Computed values

monoclinic hafnium dioxide, complex formed by C at the O position and Si at the Hf position (CO–SiHf), oxygen site having 4 hafnium neighbours, mean distance 2.20 Å, excess of spin-up over spin-down worth 1 μB at charge +1 and 0 μB at charge 0 / DFT-HSE06 (remark: it has rearranged away from the named sites; one charge is never the lowest (negative U); such barriers missed their lab check, and real ones can be far lower) / classical barrier for electron capture at charge state +1 (configuration-coordinate diagram): 0.26 eV / Marcus electron-capture barrier, q = +1: 0.20 eV
amorphous Ga-Zn-O with Ga:Zn = 1:1, O atom (bonded to 3 Ga and 1 Zn; 2.46 Å from the defect) at an O vacancy holding one H (charge -1; as H on metal; the missing O was bonded to 1 Ga and 3 Zn; nearest metals Zn at 1.7 Å, Zn at 1.9 Å, Ga at 2.2 Å, Zn at 2.6 Å and Ga at 3.2 Å) / HSE06 on r2SCAN geometries (remark: such values missed their lab check; a learned potential made the glass; metals trap two of the electrons) / ¹⁷O QCC (C_Q): 2.87 MHz